With HSE06//r2SCAN+rVV10, we obtain for a single In adatom on Si(100)-(2×1), with one OH and one H on each dimer, and every OH on the same side of the row (remark: the same calculation in r2SCAN+rVV10 missed its lab check on barriers; may depend on the cell and k-mesh) a lowest-barrier direction's hop activation energy of 0.523 eV and a second-lowest directional hopping barrier for surface diffusion of 0.597 eV. Calculations on a single Ga adatom on clean RuAl(110) with r2SCAN+rVV10 (remark: this method missed its lab check on barriers; the program warned about an electronic state; the slab's magnetism may be an artefact) yield a lowest-barrier direction's hop activation energy of 0.627 eV and a second-lowest directional hopping barrier for surface diffusion of 0.910 eV. With RPBE, we obtain for a single Ga adatom on Al(111) (remark: the same calculation in r2SCAN+rVV10 missed its lab check on barriers) a lowest-barrier direction's hop activation energy of 0.044 eV. Calculations on an isolated Zr adatom on Pd(100) with r2SCAN+rVV10 (remark: this method missed its lab check on barriers; the slab's magnetism may be an artefact) yield a lowest-barrier direction's hop activation energy of 1.256 eV and an adatom–substrate atom exchange barrier of 0.549 eV. Calculations on a single W adatom on Cu(111) with Ge in a quarter of its top layer with r2SCAN+rVV10 (remark: not checked against measurements; the adatom is metastable, as it's lower once it enters or rearranges the surface; functionals disagree on its spin; the added element's arrangement is assumed) yield a lowest-barrier direction's hop activation energy of 0.089 eV and an adatom–substrate atom exchange barrier of 0.151 eV. Calculations on an isolated Ni adatom on Rh(100) with RPBE (remark: the same calculation in r2SCAN+rVV10 missed its lab check on barriers) yield a lowest-barrier direction's hop activation energy of 0.714 eV and an adatom–substrate atom exchange barrier of 1.184 eV. With PBEsol, we obtain for an isolated Os adatom on W(110) (remark: the same calculation in r2SCAN+rVV10 missed its lab check on barriers) a lowest-barrier direction's hop activation energy of 1.038 eV. Calculations on a single Au adatom on monolayer WS2 under 1.5% of biaxial tension with rev-vdW-DF2 (remark: the same calculation in r2SCAN+rVV10 missed its lab check on barriers) yield a lowest-barrier direction's hop activation energy of 0.062 eV. Calculations on an isolated Pd adatom on H-terminated Ge(100)-(2×1) (one H per dimer atom) with r2SCAN+rVV10 (remark: this method missed its lab check on barriers; the adatom is metastable, as it's lower once it enters or rearranges the surface; it may sink or react before it hops) yield a lowest-barrier direction's hop activation energy of 0.621 eV and a second-lowest directional hopping barrier for surface diffusion of 0.814 eV. With r2SCAN+rVV10, we obtain for an isolated Mg adatom on Ir(100) (remark: this method missed its lab check on barriers) a lowest-barrier direction's hop activation energy of 0.661 eV. With PBEsol, we obtain for an adsorbed Ta monomer on clean α-Al2O3(0001) (remark: the same calculation in r2SCAN+rVV10 missed its lab check on barriers; assumes that the spin changes freely along the path) a lowest-barrier direction's hop activation energy of 1.421 eV. With r2SCAN+rVV10, we obtain for an isolated Hf adatom on Pt(100) (remark: this method missed its lab check on barriers) a lowest-barrier direction's hop activation energy of 1.685 eV and an adatom–substrate atom exchange barrier of 0.588 eV. Calculations on an isolated Ga adatom on Ru(10-10) with RPBE (remark: the same calculation in r2SCAN+rVV10 missed its lab check on barriers; the program warned about an electronic state; the slab's magnetism may be an artefact) yield a lowest-barrier direction's hop activation energy of 0.321 eV. With rev-vdW-DF2, we obtain for an adsorbed Fe monomer on ML 1T-SnS2 (remark: the same calculation in r2SCAN+rVV10 missed its lab check on barriers) a lowest-barrier direction's hop activation energy of 0.964 eV. Calculations on an isolated Ga adatom on O-terminated TiN(111) (a full O monolayer in place of the next N layer) with rev-vdW-DF2 (remark: the same calculation in r2SCAN+rVV10 missed its lab check on barriers; an idealized termination) yield a lowest-barrier direction's hop activation energy of 0.035 eV. Calculations on an adsorbed Ni monomer on ML 1T-PtSe2 with PBEsol (remark: the same calculation in r2SCAN+rVV10 missed its lab check on barriers) yield a lowest-barrier direction's hop activation energy of 0.494 eV.